First-principles data

1. oxygen vacancy (V_O) close to the interface between amorphous HfO2 and amorphous InGa3Zn2O8, 5.5 Å into the amorphous HfO2 from interface 2, total charge 0, reaction: the O vacancy + H2 → 2 H on its cations: HSE06 (remark: one path at one site in one model; the start was held apart, and is no minimum; the H2 is bound to the site; may include a change elsewhere in the stack; the path dips below its start; not checked against measurements) EIS relative to neutral site + H2(g) 0.81 eV
2. β-Si3N4 in P63/m, Pd on Si's site, net spin 2 μB at charge -2 and 1 μB at charge -3: HSE06 E(2-/3-) - E_VBM 4.01 eV, E_CBM - E(2-/3-) 1.75 eV
3. Mg-Ti co-doped wurtzite GaN with 8.33% Mg and 8.33% Ti on the cation sites, (0001) growth plane, -2% biaxial strain, one quasi-random Ga40Mg4Ti4N48 simulation cell, free of domain walls: r2SCAN (remark: not checked against measurements) piezoelectric coefficient e33 0.60 C/m2, piezoelectric coefficient e31 -0.59 C/m2, piezoelectric coefficient e15 -0.35 C/m2, piezoelectric stress constant e31,f of a clamped thin film -0.76 C/m2
4. Ca+Hf co-substituted AlN in the zinc blende structure (cation site fractions: Ca 25%, Hf 25%), unstressed, disorder represented by a single Al24Ca12Hf12N48 quasirandom cell: r2SCAN (remark: not checked against measurements) lattice constant a 4.727 Å
5. wurtzite GaN in P63mc, F on N's site, net spin 0 μB at charge +2 and 1 μB at charge +1: r2SCAN (remark: one charge is never the lowest (negative U); one vibration describes it poorly; such values missed their lab check) Huang–Rhys factor S for relaxation in charge state +2 from the geometry of charge state +1 35, energy of the effective phonon mode at charge +2, 1D configuration coordinate for the +2/+1 transition 30 meV, energy of the effective phonon mode at charge +1, 1D configuration coordinate for the +2/+1 transition 26 meV, emission linewidth at 0 K for hole capture by the +1 charge state 0.48 eV
6. isolated neutral Ar–Cs diatomic system, lowest-energy spin-unrestricted solution found: scalar-relativistic r2SCAN Nα − Nβ at R = 0.7 Å 1, Nα − Nβ at R = 0.8 Å 1, Nα − Nβ at R = 0.9 Å 1, Nα − Nβ at R = 1 Å 1, Nα − Nβ at R = 1.1 Å 3, Nα − Nβ at R = 1.2 Å 3
7. gas-phase DI process e⁻ + CoF(OH) → 2e⁻ + CoF⁺ + OH: CCSD(T)//ωB97X-D3(BJ) (remark: not checked against measurements) thermodynamic threshold energy at 0 K 13.00 eV
8. reaction Al(C2H5)2(EtCp)* → Al(C2H5)(EtCp)* + C2H5* on Al-terminated RuAl(100): r2SCAN+rVV10//rev-vdW-DF2 (remark: this method puts whole depositions too far uphill) reaction energy at infinite separation of the adsorbed species 0.07 eV
9. fluorinated monoclinic ZrO2(-111), with 18.0 F per nm², etch step HCl(g) → Cl (on 1 Zr) + H (on 1 O) (HCl splitting its H-Cl bond, starting over Zr and O), 1.33 nm² slab model: r2SCAN+rVV10 (remark: the saddle covers only a later part of the step; the surface is metastable, as it has a lower form; charges from the smooth valence density) net Bader charge on the atoms originating from the gas at the transition state 0.02 e
10. homogeneous gas reaction ScBr3 + SiCl2 → Sc(SiBrCl2)Br2 (bond insertion): ωB97M-V//ωB97X-D3(BJ) (remark: this method missed its lab check on transition metals' reaction enthalpies; the bond is only partly broken in the product) ΔH of reaction at 298 K -83.0 kJ/mol, reaction Gibbs energy ΔrG at 100 °C and 1 bar -21.3 kJ/mol, reaction Gibbs energy ΔrG at 200 °C and 1 bar -3.8 kJ/mol, reaction Gibbs energy ΔrG at 300 °C and 1 bar 13.6 kJ/mol, reaction Gibbs energy ΔrG at 400 °C and 1 bar 30.9 kJ/mol
11. gaseous LaCl2(NCO), name: dichloro(isocyanato)lanthanum: CCSD(T)//ωB97X-D3(BJ) (remark: not checked against measurements) vertical ionization energy 10.66 eV, adiabatic ionisation energy 9.98 eV, E(neutral) − E(anion) with both at the neutral equilibrium geometry 1.45 eV, electron affinity (adiabatic) 1.56 eV, anion vertical detachment energy 1.73 eV
12. an isolated pair of neutral Ge and Zr atoms, lowest electronic state found, relative to the separate atoms: scalar-relativistic Hartree-Fock (remark: not checked against measurements) interaction energy at a separation of 0.3 Å 8181.0 eV, interaction energy at a separation of 0.35 Å 5529.6 eV, interaction energy at a separation of 0.4 Å 3828.7 eV, interaction energy at a separation of 0.45 Å 2736.4 eV, interaction energy at a separation of 0.5 Å 2024.7 eV, interaction energy at a separation of 0.6 Å 1097.2 eV